rev-vdW-DF2 gives SiH3SiHSiH3 on the Si-terminated RhSi(011) surface (MnP type, axes b < a < c) with a precoverage of 12.6 Si per nm² (in-plane cell area 1.58 nm²) (remark: this method missed its lab check on clean surfaces; the search may have missed a lower arrangement of the layer) a formation energy (against SiH4(g) and H2(g)) of -0.90 eV.
RPBE//rev-vdW-DF2 gives Al(CH3CH(CH2)CH3)(MeCp) adsorbed on Al-terminated D023-ZrAl3(110) (remark: the same calculation in rev-vdW-DF2 missed its lab check; some starts fell apart, so it may be short-lived) a formation energy (against Al(s), CH4(g) and H2(g)) of 10.22 eV.
rev-vdW-DF2 predicts that Hf(NH2)Cp adsorbed on Hf/N-terminated HfN(100) (remark: this method missed its lab check) has a formation energy (against Hf(s), CH4(g), NH3(g) and H2(g)) of 2.86 eV.
HISS gives oxygen vacancy (V_O) in the vicinity of the SiO2/Si(111) interface (depth 2.2 Å in a-SiO2 from interface 2, site with 2 Si bonds, Fermi level at the Si valence-band maximum, referenced to O2 molecules) (remark: one site in one model; its rebonding leaves an atom further out short of a bond; not checked against measurements) a formation energy (charge +2) of 5.90 eV.
rev-vdW-DF2 predicts that adsorbed O atom on the Si-terminated (10-12) surface of NbSi2 carrying 13.7 preadsorbed Si per nm² (in-plane cell area 1.53 nm²) (remark: this method missed its lab check on clean surfaces; the layer has a lower arrangement that the search missed) has a formation energy (against H2O(g) and H2(g)) of -1.30 eV.
rev-vdW-DF2 predicts that NH2 on Ru(10-15) + 1.2 chd/nm² precoverage (1.69 nm² cell, chd: 1,3-cyclohexadiene) (remark: this method missed its lab check on clean surfaces) has a formation energy (against NH3(g) and H2(g)) of -1.11 eV.
rev-vdW-DF2 gives SiHBr surface species on a Mo5Si3(110) slab with silicon termination (remark: this method missed its lab check) a formation energy (against SiH4(g), HBr(g) and H2(g)) of -1.85 eV.
r2SCAN+rVV10//rev-vdW-DF2 gives atomic H adsorbed on Mo(110) precovered with 3.6 PF3 per nm² (1.12 nm² cell) (remark: the same calculation in rev-vdW-DF2 missed its lab check on clean surfaces) a formation energy (against H2(g)) of -0.81 eV and a change in adsorption energy from the clean surface (positive if weaker) of 0.00 eV.
HSE06 hybrid DFT predicts that interstitial O atom in the vicinity of the a-SiO2/a-InGaZnO4 interface (5.7 Å into the amorphous InGaZnO4 from interface 1, bonded to 1 In + 1 O + 1 Zn at charge +2, bonded to 2 Ga + 1 In + 1 Zn at charge -2, Fermi level at the VBM of amorphous InGaZnO4, against O2 molecules) (remark: one site in one model; its depth differs with its charge; not checked against measurements) has a formation energy (charge +1) of 0.17 eV.
HSE06 hybrid DFT predicts that substitutional Cl on the O site in amorphous In-Ga-O (In:Ga = 1:1) (on O site, pre-defect bond distances to Ga/In/In = 1.83/2.09/2.10 Å, E_C − E_F = 0, w.r.t. ½Cl2 and ½O2) (remark: a learned potential made the glass; not checked against measurements; one site in one model; includes a lasting rearrangement of the glass) has a formation energy (charge +1) of 1.46 eV.
optB88-vdW//rev-vdW-DF2 gives Rh(cod)Cp adsorbed on Rh(211) precovered with 11.2 H per nm² (1.78 nm² cell, cod: 1,5-cyclooctadiene) (remark: the same calculation in rev-vdW-DF2 missed its lab check on clean surfaces) a formation energy (against Rh(cod)Cp(g)) of -2.43 eV and a change in adsorption energy from the clean surface (positive if weaker) of 0.64 eV.
rev-vdW-DF2 predicts that Ir(cyclo[CH2CH2CHCHCH2CHCHCH])(MeCp) adsorbed on Ir(100) (remark: this method missed its lab check; an adsorbate's ring lies on the surface, and has nearly left its metal; close to its periodic image, so may depend on the cell's size) has a formation energy (against Ir(s), CH4(g) and H2(g)) of 10.35 eV.
HSE06 hybrid DFT gives interstitial O near the interface of HfO2 on Si(001) (0.9 Å into the amorphous HfO2 from interface 2, the lower (001) face of Si against HfO2, bonded to 1 Hf + 1 Si at charge 0, bonded to 1 Hf + 1 Si at charge -2, Fermi level at the VBM of Si, against O2 molecules) (remark: one site in one model; its rebonding leaves an atom further out short of a bond; not checked against measurements) a formation energy (charge -1) of -0.38 eV.
HSE06 hybrid DFT gives interstitial B atom in the vicinity of the a-Al2O3/a-InGa3Zn2O8 interface (1.4 Å into the amorphous InGa3Zn2O8 from interface 2, bonded to 4 O at charge +3, bonded to 1 Ga + 2 O at charge +1, Fermi level at the VBM of amorphous InGa3Zn2O8, against α-rhombohedral B) (remark: one site in one model; includes a wider rearrangement of the stack; not checked against measurements) a formation energy (charge +2) of -5.06 eV.
rev-vdW-DF2 gives Al(CH3CH(CH2)CH3) adsorbed on Al/Cu-terminated θ-CuAl2(101) (remark: this method missed its lab check) a formation energy (against Al(s), CH4(g) and H2(g)) of 1.98 eV.
HISS predicts that O interstitial near SiO2 on polar-face 4H-SiC (4.6 Å into the 4H-SiC from interface 1, the Si face, (0001), of 4H-SiC against SiO2, bonded to 1 C + 1 Si at charge 0, bonded to 3 Si at charge -2, Fermi level at the VBM of 4H-SiC, against O2 molecules) (remark: one site in one model; a charge may be bound only by the small cell; not checked against measurements) has a formation energy (charge -1) of 4.27 eV.
r2SCAN+rVV10//rev-vdW-DF2 predicts that AlClF surface species on a NiAl(100) slab with aluminum termination (remark: the same calculation in rev-vdW-DF2 missed its lab check) has a formation energy (against Al(s), HCl(g), HF(g) and H2(g)) of -4.20 eV.
HISS predicts that interstitial H near the interface of Al2O3 on As-terminated GaAs(001) (7.3 Å into the GaAs from interface 2, the lower As-terminated (001) face of GaAs against Al2O3, bonded to 1 As + 1 Ga at charge +1, bonded to 1 Ga at charge -1, Fermi level at the VBM of GaAs, against H2 molecules) (remark: one site in one model; not checked against measurements) has a formation energy (charge +1) of 0.58 eV and a formation energy (charge 0) of 1.91 eV.
r2SCAN+rVV10//rev-vdW-DF2 predicts that SiH2I on Ni-terminated δ-Ni2Si(100) (b < a < c setting) with 13.4 Si nm⁻² preadsorbed (in-plane cell area 1.05 nm²) (remark: the same calculation in rev-vdW-DF2 missed its lab check on clean surfaces; the surface itself rearranges) has a formation energy (against SiH4(g), HI(g) and H2(g)) of -2.14 eV.
DD-PBE0 predicts that the fluorine-on-oxygen substitutional defect in amorphous indium-gallium-zinc oxide (In:Ga:Zn molar ratio of 2:3:1) (at an O site with original bond lengths of 1.86 and 1.87 Å (Ga–O) and 2.30 Å (In–O), E_F at the CBM, relative to ½F2 and ½O2) (remark: a learned potential made the glass; not checked against measurements; one site in one model; includes a lasting rearrangement of the glass) has a formation energy (charge +1) of -0.31 eV.
HISS predicts that interstitial O near the interface of SiO2 on Si0.5Ge0.5(001) strained to Si (0.4 Å into the Si0.5Ge0.5 from interface 1, bonded to 1 Ge + 1 Si at charge 0, Fermi level at the VBM of Si0.5Ge0.5, against O2 molecules) (remark: one site in one model; includes a wider rearrangement of the stack; not checked against measurements) has a formation energy (charge 0) of -3.02 eV.
HISS gives an O vacancy near the interface of orthorhombic HfO2(100) on amorphous Al2O3 (4.2 Å into the amorphous Al2O3 from interface 1, at a site bonded to 3 Al, Fermi level at the VBM of orthorhombic HfO2, against O2 molecules) (remark: one site in one model; not checked against measurements) a formation energy (charge +1) of 2.71 eV and a formation energy (charge 0) of 7.02 eV.
optB88-vdW//rev-vdW-DF2 predicts that ScBr adsorbed on Sc/Si-terminated ScSi(010) (axes c < a < b) (remark: the same calculation in rev-vdW-DF2 missed its lab check) has a formation energy (against Sc(s), HBr(g) and H2(g)) of -1.92 eV.
HSE06 hybrid DFT predicts that a near-interface H_i at the Al0.25Ga0.75N(0001)/Al2O3 interface (5.0 Å into the Al0.25Ga0.75N from interface 2, the N face, (000-1), of Al0.25Ga0.75N against Al2O3, bonded to 1 N at charge +1, bonded to 2 Al + 1 Ga at charge -1, Fermi level at the VBM of Al0.25Ga0.75N, against H2 molecules) (remark: one site in one model; not checked against measurements) has a formation energy (charge +1) of -1.50 eV, a formation energy (charge 0) of 2.93 eV and a formation energy (charge -1) of 4.84 eV.
rev-vdW-DF2 predicts that CF2C(O)CC(CF3)O* on Al/Cu-terminated η2-CuAl(001), Miller indices in the b < c < a setting (remark: this method missed its lab check) has a formation energy (against H2O(g), CH4(g), HF(g) and H2(g)) of 7.58 eV.
r2SCAN meta-GGA gives self-trapped holes (a peroxide at charge +2) in amorphous Ga-Zn oxide (Ga:Zn = 1:5) (on atoms within a few Å of an O site at the top of the valence band, originally bonded to Ga at 1.89 Å, Zn at 2.02 Å, Zn at 2.08 Å, Zn at 2.16 Å, Fermi level at the conduction band minimum, against the perfect film) (remark: a learned potential made the glass; not checked against measurements, and a related check on crystals missed; one site in one model) a formation energy (charge +2) of 2.54 eV.
optB86b-vdW on r2SCAN geometries predicts that a neutral molybdenum-site vacancy in trimolybdenum silicide (Pm-3n) (chemical-potential range limited by precipitation of the pure elements or by vacancies forming spontaneously, without other compounds as competing phases) (remark: not checked against measurements) has a formation energy (Mo-rich) of 2.16 eV and a formation energy (Si-rich) of 1.75 eV.
rev-vdW-DF2 predicts that CHCCHCC adsorbed on the mixed aluminum/cobalt-terminated (110) face of CoAl already covered with 6.6 oxygen atoms per square nanometer (in-plane cell area 0.91 nm²) (remark: this method missed its lab check on clean surfaces; the layer rearranges into a higher form than its reference, and a lower one may exist) has a formation energy (against CH4(g) and H2(g)) of 6.88 eV and a change in adsorption energy from the clean surface (positive if weaker) of 0.91 eV.
HSE06 (relaxed in HSE06) gives substitutional F on the O site in amorphous Ga-Zn-O (Ga:Zn = 1:1) (at an O site with original bond lengths of 1.86 and 1.87 Å (Ga–O) and 1.93 Å (Zn–O), E_F at the CBM, relative to ½F2 and ½O2) (remark: a learned potential made the glass; not checked against measurements; one site in one model; includes a lasting rearrangement of the glass) a formation energy (charge -1) of -0.44 eV.
optB88-vdW//rev-vdW-DF2 predicts that SiHCl2 adsorbed on Si-terminated tetragonal MoSi2(112) precovered with 3.6 (Cp) per nm² (in-plane cell area 1.65 nm²) (remark: the same calculation in rev-vdW-DF2 missed its lab check on clean surfaces; the layer rearranges into a higher form than its reference, and a lower one may exist; the search may have missed a lower arrangement of the layer) has a formation energy (against HCl(g), SiH4(g) and H2(g)) of -1.73 eV.
rev-vdW-DF2 predicts that SiCl3/PtSi(011) (b < a < c setting, Si-terminated) with 5.1 Cl/nm² preadsorbed (in-plane cell area 1.58 nm²) (remark: this method missed its lab check on clean surfaces; the surface itself rearranges; the layer rearranges into a higher form than its reference, and a lower one may exist) has a formation energy (against HCl(g), SiH4(g) and H2(g)) of -2.06 eV and a change in adsorption energy from the clean surface (positive if weaker) of 1.44 eV.
RPBE//rev-vdW-DF2 gives SiFI on Co/Si-terminated CoSi2(110) (remark: the same calculation in rev-vdW-DF2 missed its lab check) a formation energy (against HF(g), SiH4(g), HI(g) and H2(g)) of -2.06 eV.